{"formula": "α-aluminium fluoride", "case": "barium incorporated on the aluminum sublattice (Ba_Al)", "xc": "DD-RSH-CAM", "remark": "this charge state isn't settled", "d_min(Ba–F), q = -1 [Å]": 2.34, "Ba dopant offset from the lattice site at q = -1 [Å]": 0.43}